Calculated properties

Zn6Se3Te2S in P1 by PBE+rVV10L+U (remark: doubtful: it includes the strain energy of another functional's geometry) → energy of mixing from Zn2SeTe and Zn2SeS in the P2 structure 12.35 meV/atom